Computed values

PBE predicts that Sr2MgWO6 (I4/m) (under an applied pressure of 20 GPa) (remark: doubtful) has a hole mass (harmonic mean over directions) of 1.867 m_e.
PBEsol gives HfNiGe (F-43m) a hole mass (harmonic mean over directions) of 0.536 m_e, a shear modulus (Hill average) of 90.18 GPa, a Young's modulus (Hill average) of 227.6 GPa, an elastic constant C11 of 274.8 GPa and an elastic constant C12 of 101.7 GPa.
PBE gives ordered Cd0.5Zn0.5Te (R3m) ([11-20] axis strained uniaxially by +1%) a hole mass (harmonic mean over directions) of 0.152 m_e, an energy relative to the unstrained cell of 0.396 meV/atom and a uniaxial stress, positive in tension of 0.436 GPa.
GLLB-SC predicts that SnGeSi4 (C2221) has a hole mass (harmonic mean over directions) of 0.179 m_e.
LDA gives Sc4AlGaN6 (C2) a hole mass (harmonic mean over directions) of 0.472 m_e.
PBE+D4 predicts that ordered Cd0.5Hg0.5S (P-4m2) (remark: doubtful: the gap is so narrow that the bands may be inverted) has a hole mass (harmonic mean over directions) of 0.107 m_e.
vdW-DF predicts that AgCuHgI4 (P222) has a hole mass (harmonic mean over directions) of 0.641 m_e.
LDA+U gives Bi2FeAlO6 (R-3) (+2% biaxial strain in the (0001) plane) a hole mass (harmonic mean over directions) of 1.118 m_e, a largest spin moment on one atom of 4.204 μB, an energy relative to the unstrained cell of 10.17 meV/atom and a mean in-plane stress, positive in tension of 7.038 GPa.
TPSS gives cubic PbZrO3 (remark: doubtful) a hole mass (harmonic mean over directions) of 1.581 m_e.
PBE predicts that LaYSc2O6 (P4/mmm) has a hole mass (harmonic mean over directions) of 0.720 m_e.
MS2 predicts that a 2D form of W2Mo2S5Se3 (uniaxial strain εyy = +2.4%, y in-plane and ⊥ shortest lattice vector) has a hole mass (harmonic mean over directions) of 2.358 m_e.
WC predicts that LuTaO4 (I-4m2) has a hole mass (harmonic mean over directions) of 2.550 m_e.
PBE gives ZrTi2GeO8 (P2) ([010] axis strained uniaxially by -1.5%) (remark: doubtful) a hole mass (harmonic mean over directions) of 4.019 m_e.
PBEsol gives Li2TaNbO6 (R-3) a hole mass (harmonic mean over directions) of 1.764 m_e.
LDA gives GaAl2B2N5 (R3m) a hole mass (harmonic mean over directions) of 0.709 m_e.
optB86b-vdW gives RbOH (Cmcm) (applied [010]–[001] shear of +3%) a hole mass (harmonic mean over directions) of 1.925 m_e.